Simulation summary

La6MnTe2 in P-62m by r2SCAN → density 6.48 g/cm³, energy above competing phases 41 meV/atom, cohesive energy 4.26 eV/atom, states at Fermi level 0.97 per eV per atom